Computed values

LaBrI₂ (space group P2₁/m, #11), neutral point defect Liᵢ, 32-atom cell, from the pure elements by DFT-PBEsol => energy of formation -0.1 eV
Co₃Ga₃Ge (space group R3̄m, #166), neutral point defect Co_Ge, 28-atom cell, from the pure elements by DFT-PBEsol => energy of formation 0.5 eV
SrCu2GeS4 (space group P3221), neutral Sr interstitial, 24-atom cell, from the pure elements by optB88-vdW (remark: doubtful: it includes the strain energy of another functional's geometry) => energy of formation -0.8 eV
La₁₂Y₃In (space group P4/mmm, #123), neutral point defect Inᵢ, 32-atom cell, from the pure elements by DFT-PBEsol => energy of formation 0.6 eV
CrIr3 (space group Pmmn), neutral Ir vacancy (site 2 of 2), 32-atom cell, Cr-rich by r²SCAN+rVV10 => energy of formation 2.5 eV
BaIr (space group R-3m), neutral Ir vacancy, 28-atom cell, Ba-rich by PET-OMat-S (machine-learned potential) => energy of formation 0.6 eV
Mo₂Se₃Te (space group Pm, #6), neutral point defect Se_Te, 24-atom cell, from the pure elements by PET-MAD-S 1.6 (machine-learned potential) (remark: doubtful: it includes the strain energy of another functional's geometry) => energy of formation -0.4 eV
Hf2Zr2NbS10 (space group P3m1), neutral S vacancy (site 8 of 10), 45-atom cell, from the pure elements by r²SCAN+rVV10 (remark: doubtful: it includes the strain energy of another functional's geometry) => energy of formation 4.0 eV